Computed values

PET-OMat-S (machine-learned potential) gives vanadium nitride (I4/mmm) (fixed FeN cell) a highest zone-centre vibration of the computed cell of 626.0 cm⁻¹.